Simulation summary

## bare GaN(10-10) surface, I atom (in H2ISi; bonded to Si, and to Ga of the surface) of reacted SiH2I2 (split into H2ISi (on Ga and N) and I (on Ga)), adsorbate coverage of 1.01 per nm²
r2SCAN+rVV10 results
remark: other products may be lower
I–Si bond length: 2.60 Å
adsorbate–surface I–Ga bond length: 2.71 Å
height z (z = 0 at the top heavy atom of the adsorbate-free surface): 2.5 Å